Computed values

compound, case, theory, remark, segregation energy from a substitutional site in bulk Mo (negative if bound) (most stable site) [eV]
scandium at the Σ3 (110) twist boundary in body-centered cubic molybdenum, one solute atom per 0.84 nm², r²SCAN, this method missed its lab check, 0.12